With r2SCAN, we obtain for a K_W center in tungsten mononitride (Pm-3m) (chemical-potential range limited by precipitation of the pure elements or by vacancies forming spontaneously, without other compounds as competing phases) (remark: not checked against measurements) a solution energy (W-rich, K from bulk K) of 7.59 eV and a solution energy (N-rich, K from bulk K) of 6.63 eV.
With RPBE//rev-vdW-DF2, we obtain for the reaction PtF6* → PtF5* + F* on Si-terminated PtSi(011) (axes b < a < c) precovered with 17.7 Pt per nm² (1.58 nm² cell) an activation barrier from the adsorbed reactant of 1.00 eV, an energy of the transition state relative to the gas-phase reactant of -1.70 eV and an energy of the transition state less that on the clean surface, both relative to the gas of 3.84 eV.
Calculations on an O atom (bonded to 1 Ga and 3 Zn at 1.87 to 2.05 Å) in amorphous In-Ga-Zn oxide (In:Ga:Zn = 1:3:6) (defect-free, quenched sample 8) with LAK on r²SCAN geometries (remark: such values missed their lab check; a learned potential made the glass) yield a quadrupole coupling C_Q of ¹⁷O of 2.28 MHz.
With B2GP-PLYP-D3(BJ)//ωB97X-D3(BJ), we obtain for the gas-phase dissociative ionization e⁻ + ScCl3(thf) → ScCl3⁺ + THF + 2 e⁻ (thf: tetrahydrofuran) (remark: not checked against measurements) a thermochemical threshold energy at 0 K of 12.73 eV.
With r²SCAN+rVV10, we obtain for an O atom (in CO; bonded to C, and to W of the surface) of the adsorbed product of the step Ni(CO)4 → Ni(CO)3* + CO* on bare W(110) (coverage 0.88 per nm²) (remark: the product may have lower forms) a bond length O-C of 1.25 Å, a bond length O-W (to the surface) of 2.26 Å and a height above the adsorbate-free surface's top heavy atom of 2.2 Å.
With ωB97M-V//ωB97X-D3(BJ), we obtain for the F⁻/NbF5(py) DEA channel (gas phase, NbF4(py) as the neutral fragment) (py: pyridine) (remark: not checked against measurements) a thermochemical threshold energy at 0 K of 2.01 eV.
With PBEsol on rescaled r²SCAN geometries, we obtain for C bound to the V vacancy in divanadium nitride (P-31m) (C coordination: 6 V, host N off-site) (remark: not checked against measurements; the lowest interstitial has a host atom off its site, which may take a high barrier to reach; in the undisturbed crystal it would dissolve less, bind to vacancies more strongly and perhaps move faster; a site further from the vacancy may bind it more) a binding energy of interstitial C to the vacancy (positive if they attract, without zero-point energy) of 0.03 eV and a binding energy of interstitial C to the vacancy (positive if they attract, with zero-point energy from r2SCAN) of 0.03 eV.
With PBEsol on HSE06 geometries, we obtain for a Ta_Al center in alpha-alumina (R-3c) (charge -3, spin 1/2, about C1 symmetry, nucleus: Al with 4 O at 1.80 to 2.12 Å, 2.67 Å from the atom with the most spin) (remark: this charge is never the stable one; the isotropic part lacks core polarization) an isotropic ²⁷Al hyperfine coupling a of 35.5 MHz and an axial ²⁷Al hyperfine coupling b (A∥ = a + 2b) of 6.66 MHz.
With r2SCAN, we obtain for H diffusion within the Σ5 symmetric tilt grain boundary with (310) boundary plane and [001] tilt axis in fcc Al (remark: this method missed its lab check) a migration barrier of the interstitial H (along [001]) of 0.28 eV and a migration barrier of the interstitial H (along [1-30]) of 0.33 eV.
With rev-vdW-DF2, we obtain for CH incorporated substitutionally on the sulfur sublattice of a free-standing GaS monolayer a most stable charge with Fermi level in mid gap of -1 e.
With DD-PBE0 on HSE06 geometries, we obtain for the C_O–Y_Hf pair in ordered Hf0.5Zr0.5O2 (Pc) (polar orthorhombic phase, Hf and Zr in alternate (001) planes, charge 0, spin 1/2, on the O site with 2 Hf and 2 Zr at a mean 2.19 Å, about C1 symmetry, nucleus: O with 2 Zr at 2.10 to 2.17 Å, 1 Hf at 2.18 Å and 1 Y at 2.23 Å, 2.89 Å from the atom with the most spin) (remark: this charge is never the stable one) an isotropic ¹⁷O hyperfine coupling a of -5.87 MHz, an axial ¹⁷O hyperfine coupling b (A∥ = a + 2b) of -2.19 MHz, a quadrupole coupling eQVzz/h of ¹⁷O of -1.46 MHz and a net spin on the atom (in its Voronoi cell) of 0.015 electrons.
Calculations on the etch reaction LaCl3(s) + 3 CH3COOH(g) → La(CH3COO)3(g) + 3 HCl(g) of LaCl3 bulk phase (P63/m) with RPBE//r²SCAN+rVV10 (remark: only r2SCAN+rVV10 has a lab check's verdict) yield an overall reaction energy per atom removed of 1.41 eV.
Calculations on an F atom (bonded to C; one of 5 alike) of intact adsorbed hexafluoroacetylacetone (enol) on hexagonal La2O3 with a bare (0001) surface (coverage = 0.83/nm2) with r²SCAN+rVV10 yield a bond length F-C of 1.36 Å and a height above the adsorbate-free surface's top heavy atom of 2.4 Å.
With rev-vdW-DF2, we obtain for the reaction Al(CH2CHCH2)(N(CH3)2)* → Al(N(CH3)2)* + CH2CHCH2* on Al-terminated NiAl(100) (remark: this method missed its lab check) an activation barrier from the adsorbed reactant of 0.79 eV.
With r²SCAN+rVV10, we obtain for the band of the Ni-O stretch of O bonded to Mo and Ni (2 modes per cell) at the reacting site after the step MoO2Cl2 → MoO2Cl* + Cl* on clean Ni(111) surface (in-plane cell area of 0.8 nm²) (remark: not checked against measurements; the product may have lower forms) an infrared intensity (per cell, field normal to the surface) of 0.9 km/mol.
With r2SCAN, we obtain for an interfacial O-vacancy–NH complex at the amorphous SiO2/β-Ga2O3(-201) interface (1.0 Å inside β-phase Ga2O3 from interface #1) (remark: one site in one model; a metastable level in HSE06; the passivant doesn't stay bonded at the defect; the same calculation in HSE06 missed its lab check) a transition level above valence band of β-Ga2O3 (+1/0) of 0.42 eV.
With rev-vdW-DF2, we obtain for the band of the S-C stretch of CH2 bonded to C and S (one mode per cell) at the reacting site after the step EtSH → SEt* + H* (EtSH dissociates at a bond to H) on clean Co(0001) surface (in-plane cell area of 0.8 nm²) (remark: such values missed their lab check in r2SCAN+rVV10; the product may have lower forms) a harmonic wavenumber of 584 cm-1.
With r²SCAN+rVV10, we obtain for a shorted capacitor of polar (Pca21) Hf0.5Zr0.5O2 (001) between Mo(110) electrodes (8 cation planes thick, ordered alloy, bcc Mo strained to fit the film, single domain, polarization counted from cubic fluorite, with In in place of all the outermost cations and 1/2 O removed for each outermost cation at its top interface, polarized away from the top interface, planes counted from the interface that the polarization points away from) (remark: not checked against measurements; an interface reacted) a density of states at the Fermi level in cation plane 1 of 0.055 per eV per cation, a density of states at the Fermi level in cation plane 2 of 0.0049 per eV per cation, a density of states at the Fermi level in cation plane 3 of 0.00064 per eV per cation, a density of states at the Fermi level in cation plane 4 of 5.4e-05 per eV per cation, a density of states at the Fermi level in cation plane 5 of 3.9e-05 per eV per cation and a density of states at the Fermi level in cation plane 6 of 0.00047 per eV per cation.
Calculations on the reactant adduct in the vapor-phase protolysis step Al(CH3O)2Cl + CH3OH → Al(CH3O)3 + HCl (spin-zero state) with PW6B95-D3(BJ)//ωB97X-D3(BJ) (remark: not checked against measurements) yield an enthalpy at 298 K relative to the separated reactants of -107.5 kJ/mol.
With r²SCAN+rVV10//rev-vdW-DF2, we obtain for the reaction CC(O)O* → CO2* + C* on Ru(10-15) precovered with 14.8 O per nm² (1.35 nm² cell) (remark: not checked against measurements; the layer rearranges into a higher form than its reference, and a lower one may exist; the surface itself rearranges; the search may have missed a lower arrangement of the layer) a reaction energy (each species adsorbed separately) of -1.62 eV.
Calculations on an In atom (neighbours O at 2.08, 2.16, 2.21, 2.25, 2.25 and 2.35 Å; nearest metal Ga at 3.09 Å; 4.0 Å from the defect) at an O vacancy with one H 2.1 Å away (charge 0; as H on metal; the missing O was bonded to 2 In and 1 Zn; the metals nearest to the vacant site are In at 2.1 Å, In at 2.1 Å, Zn at 2.4 Å, Zn at 3.6 Å and Zn at 3.6 Å) in amorphous InGaZnO4 of low density (5.53 g/cm³) with HSE06 on r²SCAN geometries (remark: not checked against measurements; a learned potential made the glass; the structure isn't a minimum in HSE06; it may ionize in a larger cell; this method's Ga and In couplings were 30 to 70% too small in two measured radicals; the isotropic part lacks core polarization; this form is never the stable one in HSE06) yield an isotropic ¹¹⁵In hyperfine coupling of 64.4 MHz, a principal ¹¹⁵In hyperfine value (smallest in size) of 64.3 MHz, a principal ¹¹⁵In hyperfine value (middle in size) of 64.4 MHz and a principal ¹¹⁵In hyperfine value (largest in size) of 64.6 MHz.
Calculations on the reaction SiH4* → SiH3* + H* on Si-terminated tetragonal MoSi2(112) precovered with 3.6 (Cp) per nm² (in-plane cell area 1.65 nm²) with harmonic transition-state theory on RPBE//rev-vdW-DF2 (remark: the layer rearranges into a higher form than its reference, and a lower one may exist; the barrier may be too high, as the path starts above the reactants' lowest state; the search may have missed a lower arrangement of the layer) yield a log10 of the backward rate constant in s⁻¹ (300 °C, per site at unit coverages) of 2.7.
With r²SCAN with semicore states, we obtain for an O atom (bonded to 4 In at 2.04 to 2.30 Å) in a-InZnO (In:Zn = 5:1) (defect-free, melt-quenched sample 6) (remark: such values missed their lab check; a learned potential made the glass) a quadrupole coupling C_Q of ¹⁷O of 2.64 MHz.
Calculations on cyclo[CCCH2CHCHCHCHCH2] adsorbed on the mixed Al/Cu termination of θ-CuAl2(101) with rev-vdW-DF2 yield a net Bader charge on the adsorbate of -2.52 e, a work function change on adsorption (one adsorbate per 1.41 nm²) of -0.27 eV and a highest harmonic wavenumber of the adsorbate of 3008 cm-1.
With LAK ΔSCF on r²SCAN geometries, we obtain for a Ga atom (neighbours O at 1.84, 1.86, 2.08 and 2.18 Å; H at 1.54 Å; nearest metal Ga at 3.08 Å; 1.54 Å from the defect) at an O vacancy with two H 3.5 and 4.1 Å away (charge 0; as two H on metals; the missing O was bonded to 1 In and 2 Ga; the metals nearest to the vacant site are Ga at 2.0 Å, In at 2.0 Å, Ga at 2.3 Å, In at 3.0 Å and In at 3.5 Å) in a-InGaO (In:Ga = 1:2) (remark: not checked against measurements; a learned potential made the glass) a core-level Ga 2p binding-energy shift (relative to its element's mean in the defect-free film) of -0.14 eV.
With HSE06//r²SCAN+rVV10, we obtain for Ge(110) with 1 ML on-top H (one per top Ge) and 0.7 O/nm² adsorbed (surface area of 1.36 nm² per cell) (remark: r2SCAN+rVV10 missed its lab check on level shifts) a shift of the vacuum level from the unmodified surface (against the potential deep in the slab) of 0.17 eV.
With harmonic transition-state theory on RPBE//rev-vdW-DF2, we obtain for PF2* dissociation to PF* + F* on the RuAl(110) surface exposing both Al and Ru a log10 of the forward rate constant in s⁻¹ (200 °C) of 9.0, a log10 of the forward rate constant in s⁻¹ (300 °C) of 9.6, a log10 of the forward rate constant in s⁻¹ (400 °C) of 10.1 and a log10 of the backward rate constant in s⁻¹ (300 °C, per site at unit coverages) of 8.7.
With r2SCAN, we obtain for beryllium selenide (F-43m) (under uniaxial tension along [100], all other stress components relaxed) a strain energy (at 1% tensile strain) of 0.6 meV/atom, a strain energy (at 2.5% tensile strain) of 3.6 meV/atom, a strain energy (at 5% tensile strain) of 14.3 meV/atom, a strain energy (at 7.5% tensile strain) of 32.3 meV/atom, a strain energy (at 10% tensile strain) of 57.4 meV/atom and a strain energy (at 12.5% tensile strain) of 89.5 meV/atom.
With HSE06//r²SCAN+rVV10, we obtain for the removal of one surface atom as CCl4(g) on diamond(100)(2×1) + 15.8 Cl/nm², adsorbed on the bare symmetric-dimer surface (surface area of 1.01 nm² per cell) (remark: not checked against measurements; a rebuilt layer, which a real surface needn't reach; an upper bound; r2SCAN+rVV10's magnetism here may be an artefact) a removal energy (at the easiest site found, with any ligands taken from the surface) of 4.03 eV.
Calculations on an O atom (bonded to 2 Ga and 1 Zn; 2.84 Å from the defect) at an O vacancy (charge +2; the missing O was bonded to 1 Ga and 2 Zn; nearest metals Ga at 2.3 Å, Zn at 2.4 Å, Zn at 2.9 Å, Ga at 2.9 Å and Ga at 3.1 Å) in a-GaZnO (Ga:Zn = 1:1) with r2SCAN (remark: not checked against measurements; a learned potential made the glass; without the cell's charged background, about 0.2 eV higher per unit of positive charge; with the core hole its sign may differ) yield an initial-state O 1s binding-energy shift (relative to its element's mean in the defect-free film) of 0.67 eV and an initial-state O 1s binding-energy shift (relative to the same atom without the defect) of 0.43 eV.
Calculations on an O atom (bonded to 2 Ga and 2 Zn; 3.18 Å from the defect) at an O vacancy (charge +2; the missing O was bonded to 1 Ga and 2 Zn; nearest metals Zn at 1.8 Å, Zn at 1.8 Å, Ga at 2.9 Å, Zn at 3.1 Å and Zn at 3.5 Å) in a-GaZnO (Ga:Zn = 1:5) with HSE06 on r²SCAN geometries (remark: such values missed their lab check; a learned potential made the glass) yield a quadrupole coupling C_Q of ¹⁷O of 1.20 MHz.
Calculations on one impact of a neutral 25 eV Ar atom on bare monoclinic ZrO2(-111) (incident along the normal, on a line that passes 0.79 Å from O 1.2 Å below the top and 1.61 Å from Zr 1.2 Å below the top, slab at 0 K, at the moment of the greatest force on the projectile) with r²SCAN molecular dynamics (remark: one trajectory, not a mean) yield a force on the projectile of 24.6 eV/Å, a distance from the projectile to the nearest O atom of 1.76 Å, a depth of the projectile (below the host's highest atom, negative above it) of 0.16 Å and a kinetic energy of the projectile of 7.37 eV.